According to PBEsol, N substituting for C in SrMo2Si2C (P4/mmm) (1 in 4) has a mean density of states in a window of roughly ±0.4 eV centred on E_F of 0.501 states/eV per atom.

At the PBEsol level, SnIn3 (P4/mmm, no. 123) shows a mean density of states in a window of roughly ±0.4 eV centred on E_F of 0.490 states/eV per atom.

At the HISS level, Ru3Nb5 (P4/mmm, no. 123) shows a mean density of states in a window of roughly ±0.4 eV centred on E_F of 0.682 states/eV per atom.

According to r²SCAN, Zr substituting for Hf (6-fold site) in Hf5Si4 (P41212) (1 in 20) has a mean density of states in a window of roughly ±0.4 eV centred on E_F of 0.478 states/eV per atom.

At the vdW-DF-C09 level, neutral antisite lanthanum on the barium sublattice in Fe3LaBa2O9 (P-3m1, no. 164) (45 atoms/cell) shows a mean density of states in a window of roughly ±0.4 eV centred on E_F of 0.366 states/eV per atom, a spin polarization P close to the Fermi level of -45.34 %, a net magnetic moment of the simulation cell (spin only) of 31.07 μB and a maximum local spin moment of 2.980 μB.

According to LDA, neutral antisite phosphorus on the gallium sublattice (site 3 of 5) in Ga5N3P2 (R3m, no. 160) (30 atoms/cell) has a mean density of states in a window of roughly ±0.4 eV centred on E_F of 0.056 states/eV per atom.

At the LDA level, germanium at the aluminum position (next to 8 Al and 4 W) in Al5RuW2 (P4/mmm, no. 123) (substitution level 1/20) shows a mean density of states in a window of roughly ±0.4 eV centred on E_F of 0.638 states/eV per atom.

At the LDA level, a neutral niobium vacancy (6-fold site) in a sheet of Nb2CSSe (35 atoms/cell) shows a mean density of states in a window of roughly ±0.4 eV centred on E_F of 0.322 states/eV per atom.

According to r²SCAN, neutral antisite platinum on the tin sublattice in SnGaPt4 (P4/mmm, no. 123) (24 atoms/cell) has a mean density of states in a window of roughly ±0.4 eV centred on E_F of 0.480 states/eV per atom.

At the PBEsol level, ZnTi2O (P21/m, no. 11) (remark: doubtful: it relaxed to a cell whose proportions differ from the given one's by over 8%) shows a mean density of states in a window of roughly ±0.4 eV centred on E_F of 0.697 states/eV per atom.

At the optB88-vdW level, indium at the tin position in SnNi3 (P63/mmc, no. 194) (substitution level 1/6) (remark: doubtful: the average over energy may be far from the value at the Fermi level itself, and can even change the other way) shows a mean density of states in a window of roughly ±0.4 eV centred on E_F of 0.862 states/eV per atom.

At the LDA level, ZnAg2La5 (I4/mcm, no. 140) shows a mean density of states in a window of roughly ±0.4 eV centred on E_F of 1.154 states/eV per atom.

According to HSE06, AlV3Nb2 (R-3m, no. 166) has a mean density of states in a window of roughly ±0.4 eV centred on E_F of 0.788 states/eV per atom.

According to HSE06, Ti6O (C2/m) has a mean density of states in a window of roughly ±0.4 eV centred on E_F of 0.497 states/eV per atom.

According to PBEsol, a neutral zinc vacancy in ordered Hf0.5Zr0.5Zn2 (F-43m, no. 216) (24 atoms/cell) has a mean density of states in a window of roughly ±0.4 eV centred on E_F of 0.967 states/eV per atom.

At the r²SCAN level, a neutral Pd vacancy (site 3 of 5) in ZrPd12Bi3 (P4/mmm) (32-atom cell) (remark: doubtful: the average over energy may be far from the value at the Fermi level itself, and can even change the other way) shows a mean density of states in a window of roughly ±0.4 eV centred on E_F of 0.501 states/eV per atom.

According to r²SCAN, La12Y3In (P4/mmm) has a mean density of states in a window of roughly ±0.4 eV centred on E_F of 1.392 states/eV per atom.

At the r2SCAN+D4 level, a neutral copper vacancy in AlCu2Ca (P63/mmc, no. 194) (32 atoms/cell) shows a mean density of states in a window of roughly ±0.4 eV centred on E_F of 0.443 states/eV per atom.

At the PBEsol level, K3MoSe4 (I-43m) shows a mean density of states in a window of roughly ±0.4 eV centred on E_F of 0.432 states/eV per atom, a spin polarization P close to the Fermi level of 35.81 % and a maximum local spin moment of 0.626 μB.

According to r²SCAN, ordered Ta0.5Nb0.5W (F-43m, no. 216) has a mean density of states in a window of roughly ±0.4 eV centred on E_F of 0.690 states/eV per atom.

At the GFN1-xTB (tight binding) level, a neutral silicon vacancy (site 4 of 4) in NbSi4C5 (P3m1, no. 156) (70 atoms/cell) shows a mean density of states in a window of roughly ±0.4 eV centred on E_F of 0.429 states/eV per atom.

At the optPBE-vdW level, B substituting for C (next to 1 Mo and 1 W) in La2WMoC3 (Cm) (16.7% B) shows a mean density of states in a window of roughly ±0.4 eV centred on E_F of 0.552 states/eV per atom.

At the HSE06 level, Sc3GeTe2 (Fddd, no. 70) shows a mean density of states in a window of roughly ±0.4 eV centred on E_F of 0.341 states/eV per atom.

According to MGGAC, copper at the rhodium position (site 4 of 4) in Co7Rh4Ru3 (P3m1, no. 156) (with 25% copper) has a mean density of states in a window of roughly ±0.4 eV centred on E_F of 0.992 states/eV per atom, a spin polarization P close to the Fermi level of -22.16 %, a net magnetic moment of the simulation cell (spin only) of 14.24 μB and a maximum local spin moment of 2.047 μB.

At the LDA level, Bi substituting for Sc in ScCoBN (P4/nmm) (1 in 8) shows a mean density of states in a window of roughly ±0.4 eV centred on E_F of 0.340 states/eV per atom.

According to SG4, lithium at the ruthenium position in RuB (P-6m2, no. 187) (substitution level 1/18) has a mean density of states in a window of roughly ±0.4 eV centred on E_F of 0.332 states/eV per atom.

At the r²SCAN level, neutral antisite nitrogen on the carbon sublattice in NbTi5CN5 (P3m1, no. 156) (48 atoms/cell) shows a mean density of states in a window of roughly ±0.4 eV centred on E_F of 0.379 states/eV per atom.

According to PBEsol, tin at the germanium position in AgMgBaGe2 (I-4m2, no. 119) (substitution level 1/10) has a mean density of states in a window of roughly ±0.4 eV centred on E_F of 0.283 states/eV per atom.

According to r²SCAN, manganese at the vanadium position (site 1 of 3) in V3Ta2TiC3 (P3m1, no. 156) (substitution level 1/12) has a mean density of states in a window of roughly ±0.4 eV centred on E_F of 0.516 states/eV per atom, a spin polarization P close to the Fermi level of -5.49 %, a net magnetic moment of the simulation cell (spin only) of 2.048 μB and a maximum local spin moment of 2.654 μB.

According to r²SCAN, a neutral Ti vacancy in Ta2TiO6 (P42/mnm) (36-atom cell) has a mean density of states in a window of roughly ±0.4 eV centred on E_F of 0.211 states/eV per atom, a spin polarization P close to the Fermi level of 55.13 %, a net magnetic moment of the simulation cell (spin only) of 4 μB and a maximum local spin moment of 0.874 μB.

At the PBEsol level, neutral antisite palladium on the scandium sublattice (8-fold site) in Ga3PdSc4 (P4/mmm, no. 123) (32 atoms/cell) shows a mean density of states in a window of roughly ±0.4 eV centred on E_F of 0.626 states/eV per atom.

According to PBEsol, nickel at the copper position (site 3 of 3) in AlCu4Ti3 (Pmm2, no. 25) (substitution level 1/16) has a mean density of states in a window of roughly ±0.4 eV centred on E_F of 0.704 states/eV per atom.